Computed values

isolated neutral F–Co atom pair, for the lowest state found, signed by the polarity of the cobalt end by scalar-relativistic r²SCAN → dipole moment (0.125 Å apart) -0.19 D, dipole moment (0.15 Å apart) -0.40 D, dipole moment (0.2 Å apart) 0.07 D, dipole moment (0.25 Å apart) 2.47 D, dipole moment (0.3 Å apart) 1.87 D, dipole moment (0.35 Å apart) 1.24 D
isolated neutral Pd–Hf atom pair, for the lowest state found, signed by the polarity of the hafnium end by scalar-relativistic r²SCAN → dipole moment (0.8 Å apart) 3.36 D, dipole moment (0.9 Å apart) 3.51 D, dipole moment (1 Å apart) 3.50 D, dipole moment (1.1 Å apart) 3.24 D, dipole moment (1.2 Å apart) 2.82 D, dipole moment (1.3 Å apart) 1.94 D
gaseous CHCF by PBE0-D3(BJ) → dipole moment 0.57 D, HOMO energy -8.33 eV, theoretical HOMO-LUMO gap 8.15 eV, zero-point energy 54.1 kJ/mol, standard entropy at 298 K 229 J/(mol K)
gaseous Ir(SiH2Cl)CpCl by ωB97X-D3(BJ) → dipole moment 5.95 D
gaseous Hf(NHSi(NH2)3)Cl3 by ωB97X-D3(BJ) → dipole moment 6.93 D
isolated neutral Y–Hf atom pair, for the lowest state found, signed by the polarity of the hafnium end by scalar-relativistic r²SCAN → dipole moment (1.4 Å apart) -0.53 D, dipole moment (1.5 Å apart) -0.66 D, dipole moment (1.6 Å apart) -0.86 D, dipole moment (1.8 Å apart) -1.56 D, dipole moment (2 Å apart) -3.99 D, dipole moment (2.2 Å apart) -3.99 D
gaseous AlMe2(Me-amd), name: (N,N'-dimethylacetamidinato)dimethylaluminium by ωB97M-V without VV10//ωB97X-D3(BJ) → dipole moment 4.07 D
isolated neutral Be–Hf atom pair, for the lowest state found, signed by the polarity of the hafnium end by scalar-relativistic r²SCAN → dipole moment (0.15 Å apart) -0.01 D, dipole moment (0.2 Å apart) 0.01 D, dipole moment (0.25 Å apart) 0.09 D, dipole moment (0.3 Å apart) 0.01 D, dipole moment (0.35 Å apart) 0.42 D, dipole moment (0.4 Å apart) 0.60 D
gaseous Mo(CH2CHCH2)(CH3O)(CO)2 by ωB97X-D3(BJ) → dipole moment 3.18 D
gaseous Mo(NH2)4, name: tetraamidomolybdenum by ωB97M-V without VV10//ωB97X-D3(BJ) → dipole moment 0.00 D
gaseous Al(NHSi(OSiH3)3)(CH3CH(CH3)O)(CH3) by ωB97X-D3(BJ) → dipole moment 1.72 D
gaseous TeF, name: tellurium monofluoride by ωB97M-V without VV10//ωB97X-D3(BJ) → dipole moment 2.07 D
an isolated pair of neutral Li and Mg atoms, lowest electronic state found, positive if the Mg end is positive by scalar-relativistic r²SCAN → dipole moment (0.25 Å apart) -0.41 D, dipole moment (0.3 Å apart) -0.27 D, dipole moment (0.35 Å apart) 0.05 D, dipole moment (0.4 Å apart) -0.98 D, dipole moment (0.45 Å apart) -0.26 D, dipole moment (0.5 Å apart) 0.18 D
gaseous TaCl5, the monomer of Ta2Cl10, from the crystal with space group C2/m, 3 formula units per primitive cell by rev-vdW-DF2 → dipole moment 0.00 D, lowest harmonic wavenumber 61 cm-1
isolated neutral Cd–Sb atom pair, for the lowest state found, signed by the polarity of the antimony end by scalar-relativistic r²SCAN → dipole moment (0.35 Å apart) -0.33 D, dipole moment (0.4 Å apart) -0.47 D, dipole moment (0.45 Å apart) -0.72 D, dipole moment (0.5 Å apart) -0.78 D, dipole moment (0.6 Å apart) 0.43 D, dipole moment (0.7 Å apart) 0.56 D
isolated neutral Ge–Lu atom pair, for the lowest state found, signed by the polarity of the lutetium end by scalar-relativistic r²SCAN → dipole moment (1.4 Å apart) 2.25 D, dipole moment (1.5 Å apart) 2.20 D, dipole moment (1.6 Å apart) 2.24 D, dipole moment (1.8 Å apart) 2.97 D, dipole moment (2 Å apart) 4.15 D, dipole moment (2.2 Å apart) 3.32 D
gaseous Zr(CH3O)Cl3 by ωB97X-D3(BJ) → dipole moment 3.65 D
gaseous IrH(MeCp)(SiH3) by ωB97X-D3(BJ) → dipole moment 4.57 D
gaseous AlMe2(PH3), name: dimethyl(phosphine)aluminium by ωB97M-V without VV10//ωB97X-D3(BJ) → dipole moment 2.95 D
gaseous SnMe2(OMe)2, name: dimethoxodimethyltin by ωB97M-V without VV10//ωB97X-D3(BJ) → dipole moment 1.67 D
isolated neutral Ag–Ta atom pair, for the lowest state found, signed by the polarity of the tantalum end by scalar-relativistic r²SCAN → dipole moment (0.9 Å apart) 3.47 D, dipole moment (1 Å apart) 3.54 D, dipole moment (1.1 Å apart) 3.60 D, dipole moment (1.2 Å apart) 1.71 D, dipole moment (1.3 Å apart) 2.07 D, dipole moment (1.4 Å apart) 2.34 D
isolated neutral Ru–Ag atom pair, for the lowest state found, signed by the polarity of the silver end by scalar-relativistic r²SCAN → dipole moment (0.8 Å apart) -0.89 D, dipole moment (0.9 Å apart) -1.08 D, dipole moment (1 Å apart) -1.36 D, dipole moment (1.1 Å apart) -1.77 D, dipole moment (1.2 Å apart) -1.69 D, dipole moment (1.3 Å apart) -0.81 D
gaseous BMe2I, name: iododimethylborane by ωB97M-V without VV10//ωB97X-D3(BJ) → dipole moment 1.91 D
gaseous BeMe, name: methylberyllium by ωB97M-V without VV10//ωB97X-D3(BJ) → dipole moment 0.16 D